Calculations on PbBr2 (lead bromide) (Cmce) with r2SCAN+rVV10 yield a shortest Br–X distance (X in the first shell) of 3.038 Å and a d_max from Br to its first coordination shell of 3.047 Å.

Calculations on PtBrCl (Cc) with rev-vdW-DF2 yield a shortest Br–X distance (X in the first shell) of 2.437 Å and a d_max from Br to its first coordination shell of 2.437 Å.